* a-InGaZnO4 at a low density of 5.24 g/cm³, Zn atom (with a share of the trapped electrons; neighbours O at 1.94 and 1.99 Å; nearest metal Ga at 2.46 Å; 3.83 Å from the defect) at interstitial H (charge -1; as a hydroxyl; nearest metals Zn at 2.7 Å, In at 2.7 Å, Ga at 3.0 Å, Ga at 3.1 Å and In at 3.2 Å): r²SCAN ΔSCF (remark: not checked against measurements; a learned potential made the glass; metals trap two of the electrons, and in HSE06 such forms are almost never as stable as charge +1; includes a lasting rearrangement of the glass; without the cell's charged background, about 0.2 eV higher per unit of positive charge) Zn 2p binding energy relative to the average for zinc in the defect-free film 0.64 eV
* α-cristobalite SiO2(101) with 4.9 single silanols per nm², surface O atom (bonded to Si, and to Hf of the adsorbate; 0.4 Å below the adsorbate-free surface's top heavy atom) beside the adsorbed product of the step Hf-O-H* + SiCl4 → Hf-O-SiCl3* + HCl (earlier: HfCl4 binds at O-H and loses Cl as HCl, then H2O replaces the grafted group's Cl with OH, releasing HCl (three times)), coverage 0.61 per nm²: HSE06 ΔSCF on r²SCAN+rVV10 geometries (remark: its lab check passed, but had no case like this; the product may have lower forms) O 1s XPS binding energy referred to the vacuum level of the surface before adsorption and calibrated to a single measured peak 537.24 eV, ΔEB(O 1s) relative to the substrate line -0.72 eV
* gas-phase reaction cod → cyclo[CH2CHCHCH2CHCHCHCH] + H2, cod: 1,5-cyclooctadiene: PBE0-D3(BJ) ν_imag of the transition state (magnitude) 1016 1/cm, C-H bond length in the transition state (breaking bond) 1.654 Å, H–H separation in the transition state for the incipient bond 0.896 Å
* clean (110) surface of molybdenum, reaction Mo(CO)6 → Mo(CO)5* + CO* at a full inhibitor layer of aniline (bound by aniline → C6H6N* + ½ H2; 2.6 per nm²), cell footprint 1.54 nm², gas pressure set to 10 Pa: transition-state theory on rev-vdW-DF2//r²SCAN+rVV10 (remark: not checked against measurements; with estimated vibrations) Arrhenius activation energy for reaction from the adsorbed state (250 °C) 1.30 eV, base-10 logarithm of the unimolecular rate constant from the adsorbed state in s⁻¹ at 250 °C -3.6, log10(k_rev/s⁻¹) at 250 °C -2.6, log10 γ (γ = reaction probability per collision) at 250 °C -17.0
* rearranged, initially bare monoclinic HfO2(001) surface at an adsorbed HBr coverage of 2.8 nm⁻², removal of one surface atom as H2O(g), 1.05 nm² surface cell: HSE06//r²SCAN+rVV10 (remark: not checked against measurements; an upper bound) lowest removal energy found among the sites, with any ligands supplied by the surface 1.59 eV
* addition reaction WO2Cl2 + SiH2Cl2 → WO(SiH2ClO)Cl3 in the gas phase: r²SCAN-D4//ωB97X-D3(BJ) (remark: not checked against measurements) ΔrH(298 K) -63.5 kJ/mol
* gas-phase dissociation Si(iBu)Cl2⁺ → SiCl2⁺ + iBu: ωB97M-V//ωB97X-D3(BJ) (remark: not checked against measurements) reaction energy for dissociation at 0 K 4.64 eV
* tetragonal (P42/nmc) ZrO2 with Ti on 6.25% of the cation sites, clamped to the polar phase's (111) plane at -3% biaxial strain, in its own lowest orientation, one quasi-random Zr30Ti2O64 cell: HSE06 on r²SCAN+rVV10 geometries (remark: the same calculation in r2SCAN+rVV10 missed its lab check; the tetragonal cell is distorted, and is tetragonal only on average) total energy difference with respect to the Pca2_1 ferroelectric film -51.6 meV per formula unit
* amorphous Al2O3 with 7.2×10¹⁴ OH/cm², reaction O-H* + MoCp2H2 → O-MoH2(C5H5)* + CpH (MoCp2H2 = bis(cyclopentadienyl)dihydridomolybdenum) at a full inhibitor layer of acetic acid (bound by AcOH + OH* → C2H3O2* + H2O; 5.4 per nm²), less one molecule per cell,, 1.11 nm² supercell: ωB97M-V//r²SCAN+rVV10 (remark: not checked against measurements; a higher saddle may lie on the way; an unconfirmed saddle; one patch of a glass that a learned potential made; the reference layer relaxed to a lower form; the slab has a lower form) energy of the transition state with respect to the separated reactants 3.31 eV, activation energy from the adsorbed state 4.24 eV, transition-state destabilization by the inhibitor (positive if raised), inhibited minus uninhibited surface at their respective best sites 2.37 eV
* gaseous GaMe(OAc)⁺, singlet, cation of: (acetato)(methyl)gallium: ωB97X-D3(BJ) charge on the Ga atom from Hirshfeld population analysis (HPA) 0.87 e, net Hirshfeld charge on the Me ligand 0.09 e, Hirshfeld charge on the acetato ligand 0.04 e
* PtAl2 [Fm-3m, cubic], fluorite phase, (001)[100] shear deformation with the remaining strain components free to relax: GGA-PBEsol (remark: the same calculation in r2SCAN missed its lab check; in r2SCAN an instability sets in before the peak) theoretical shear strength at the first true-stress peak 3.15 GPa
* clean (111) surface of copper, reaction [C2H5O]* + RuCp2 → C5H5* + [C2H5O]Ru(C5H5) (RuCp2 = bis(cyclopentadienyl)ruthenium) at a full inhibitor layer of ethanol (bound by EtOH → C2H5O* + ½ H2; 4.7 per nm²), 1.48 nm² supercell: r²SCAN+rVV10 (remark: not checked against measurements; a lower path may exist; an inhibitor lifts off the surface, over an unknown barrier; from a constrained structure, not a true saddle; the true top may be higher) energy of the transition state with respect to the separated reactants 2.46 eV, activation energy from the adsorbed state 3.01 eV